According to r2SCAN+rVV10, the etch step (*Ge)(*GeH)2GeH + HF(g) → (*Ge)(*GeH)2GeF + H2(g) (HF replacing H) on Ge(110), with one H on each top Ge atom (1.36 nm² cell) has a Ge-F distance at the transition state (a bond that the reaction forms) of 2.24 Å, a H-H distance at the transition state (a bond that the reaction forms) of 0.94 Å, a scissile F–H bond length in the transition structure of 1.24 Å, a scissile Ge–H bond length in the transition structure of 1.88 Å and a lower bound on the imaginary frequency of the transition state of 1042 cm-1. At the hybrid DFT (HSE06) level, O_N(inner) in freestanding 1L MoSi2N4 (remark: a shallow level, mostly set by the cell's size; depends on the cell's size; such values missed their lab check) shows a charge-state transition level (0/+) referenced to the VBM of 1.78 eV, a charge-state transition level (0/+) under the CBM of 0.50 eV and a (+1/0) charge transition level relative to the vacuum level of -4.01 eV. According to DFT (r2SCAN), the vacancy–magnesium complex (Vac_Zn–Mg_Zn) in IGZO (InGaZnO4) [P2/m] (Ga and Zn ordered in rows, charge -2, atom: Ga with 5 O at 1.87 to 2.03 Å, 3.1 Å from the defect) has a net Bader charge on Ga in the ground state of 1.93 e and a change in Ga Bader charge relative to the perfect crystal of 0.00 e. According to DFT (r2SCAN), an O atom (bonded to 3 In and 1 Zn; 3.77 Å from the defect) at an O vacancy holding one H (charge -1; as H on metal; the missing O was bonded to 1 Ga and 2 Zn; nearest metals In at 1.6 Å, In at 1.8 Å, Zn at 1.9 Å, Zn at 3.5 Å and In at 3.6 Å) in amorphous In-Ga-Zn oxide (In:Ga:Zn = 5:1:3) (remark: not checked against measurements; a learned potential made the glass; it may ionize in a larger cell; metals trap two of the electrons, and in HSE06 such forms are almost never as stable as charge +1; without the cell's charged background, about 0.2 eV higher per unit of positive charge; with the core hole its sign may differ) has an O 1s XPS binding energy shift (initial-state approximation) referenced to the mean of all O sites in the defect-free film of -0.16 eV and an initial-state contribution to the O 1s binding energy shift, referenced to the same atom with no defect present of -0.06 eV.